Calculated properties

DFT (r2SCAN) predicts that YPuS3 (Pnma) has a magnetic moment on the plutonium atom of 4.70 Bohr magnetons.
r2SCAN+U+rVV10 predicts that KTiCl4 (C2/c) has a magnetic moment on the titanium atom of 0.82 Bohr magnetons.
DFT (r2SCAN) predicts that LaUCd2Sb2O2 (P4mm) has a magnetic moment on the uranium atom of 2.33 Bohr magnetons.
DFT (r2SCAN) gives ZrNi9Al2 (P4/mmm) a magnetic moment on the zirconium atom of -0.04 Bohr magnetons.
DFT (r2SCAN) predicts that Sc3MnPd2 (Pmmm) has a magnetic moment on the manganese atom of 3.70 Bohr magnetons and a magnetic moment on the palladium atom of 0.04 Bohr magnetons.
DFT (r2SCAN) gives FeNi3 (R-3m) a magnetic moment on the iron atom of 2.88 Bohr magnetons. Experimentally, FeNi3 (Cu3Au type, Pm-3m) has an ordered moment of 2.97 μB (for Fe, ordered, neutron diffraction).
DFT (r2SCAN) gives HfFe2B2 (I4/mmm) a magnetic moment on the hafnium atom of -0.04 Bohr magnetons, a magnetic moment on the iron atom of 2.06 Bohr magnetons and a magnetic moment on the boron atom of -0.05 Bohr magnetons.
DFT (r2SCAN) gives MnFeCo14 (Cmmm) a magnetic moment on the manganese atom of 3.34 Bohr magnetons and a magnetic moment on the iron atom of 2.99 Bohr magnetons.
DFT (r2SCAN) predicts that Sr2RhHfO6 (C2/m) has a magnetic moment on the rhodium atom of 0.50 Bohr magnetons.
r2SCAN+U predicts that CoPtO4 (Fdd2) has a magnetic moment on the cobalt atom of 0.09 Bohr magnetons and a magnetic moment on the platinum atom of 0.27 Bohr magnetons.
DFT (r2SCAN) predicts that Sc2AgSn (Fm-3m) has a magnetic moment on the scandium atom of 0.37 Bohr magnetons, a magnetic moment on the silver atom of 0.04 Bohr magnetons and a magnetic moment on the tin atom of -0.06 Bohr magnetons.
r2SCAN+U+rVV10 predicts that CsNaVCl6 (C2) has a magnetic moment on the vanadium atom of 0.97 Bohr magnetons.
r2SCAN+U predicts that YMn3(BO3)4 (R3) has a magnetic moment on the manganese atom of 3.39 Bohr magnetons.
DFT (r2SCAN) gives SrLaOsO6 (P-31c) a magnetic moment on the osmium atom of 0.44 Bohr magnetons and a magnetic moment on the oxygen atom of 0.03 Bohr magnetons.
DFT (r2SCAN) gives BaSrIn (I4mm) a magnetic moment on the barium atom of 0.06 Bohr magnetons, a magnetic moment on the strontium atom of 0.03 Bohr magnetons and a magnetic moment on the indium atom of -0.04 Bohr magnetons.
r2SCAN+U predicts that Sr3Mn2O5Cl2 (I4/mmm) has a magnetic moment on the manganese atom of 3.43 Bohr magnetons.
DFT (r2SCAN) predicts that Ni6RhGe (C2/m) has a magnetic moment on the rhodium atom of 0.76 Bohr magnetons.
DFT (r2SCAN) gives Co2Ni8Ge (C2/m) a magnetic moment on the cobalt atom of 2.03 Bohr magnetons.
DFT (r2SCAN) gives Fe3Zn (Pm-3m) a magnetic moment on the iron atom of 2.74 Bohr magnetons and a magnetic moment on the zinc atom of -0.10 Bohr magnetons.
DFT (r2SCAN) predicts that Ca2Rh2O7 (Fd-3m) has a magnetic moment on the rhodium atom of 0.84 Bohr magnetons.
r2SCAN+U gives CaNiF4 (C2/c) a magnetic moment on the nickel atom of 1.74 Bohr magnetons.
DFT (r2SCAN) predicts that HgZn2PuO6 (P1) has a magnetic moment on the plutonium atom of 1.84 Bohr magnetons.
r2SCAN+rVV10 gives RbZn2NpCl8 (R-3) a magnetic moment on the neptunium atom of 3.70 Bohr magnetons.
DFT (r2SCAN) predicts that MgFeRhPt (F-43m) has a magnetic moment on the iron atom of 3.50 Bohr magnetons, a magnetic moment on the rhodium atom of 0.70 Bohr magnetons and a magnetic moment on the platinum atom of 0.33 Bohr magnetons.